Rb6AlSb3 (space group P21/m) by DD-r2SCANH with spin-orbit coupling → excess of the least direct gap over the band gap by DD-r2SCANH 0.13 eV
spinel S4Sc2Zn by DD-r2SCANH with spin-orbit coupling → excess of the least direct gap over the band gap by DD-r2SCANH 0.00 eV
Bi4LiNb3O14 (space group C2/c) by DD-r2SCANH with spin-orbit coupling → excess of the least direct gap over the band gap by DD-r2SCANH 0.06 eV
BiNaO3 (space group Pnma) by DD-r2SCANH with spin-orbit coupling → excess of the least direct gap over the band gap by DD-r2SCANH 0.00 eV
AgAs2LaZn (space group P3m1) by DD-r2SCANH with spin-orbit coupling → excess of the least direct gap over the band gap by DD-r2SCANH 0.00 eV
BiO2 (space group C2/c) by DD-r2SCANH with spin-orbit coupling → excess of the least direct gap over the band gap by DD-r2SCANH 0.08 eV
Y2TiO5 (space group Pnma) by DD-r2SCANH with spin-orbit coupling → excess of the least direct gap over the band gap by DD-r2SCANH 0.00 eV
Ba3CdNb2O9 (space group P-3m1) by DD-r2SCANH with spin-orbit coupling → excess of the least direct gap over the band gap by DD-r2SCANH 0.13 eV
Li2S4SiSn (space group I-42m) by DD-r2SCANH with spin-orbit coupling → excess of the least direct gap over the band gap by DD-r2SCANH 0.03 eV
Sr3MgTa2O9 (space group P-3m1) by DD-r2SCANH with spin-orbit coupling → excess of the least direct gap over the band gap by DD-r2SCANH 0.26 eV
cubic O3Y2 (space group Ia-3) by DD-r2SCANH with spin-orbit coupling → excess of the least direct gap over the band gap by DD-r2SCANH 0.03 eV
BO2ScSe (space group Cmc21) by DD-r2SCANH with spin-orbit coupling → excess of the least direct gap over the band gap by DD-r2SCANH 0.29 eV
CdGaSSb (space group Pmn21) by DD-r2SCANH with spin-orbit coupling → excess of the least direct gap over the band gap by DD-r2SCANH 0.00 eV
CaMgP2Sr (space group Cmc21) by DD-r2SCANH with spin-orbit coupling → excess of the least direct gap over the band gap by DD-r2SCANH 0.27 eV
Cl6Li2Te (space group P-31m) by DD-r2SCANH with spin-orbit coupling → excess of the least direct gap over the band gap by DD-r2SCANH 0.00 eV
InSiTe3 (space group P-31m) by DD-r2SCANH with spin-orbit coupling → excess of the least direct gap over the band gap by DD-r2SCANH 0.37 eV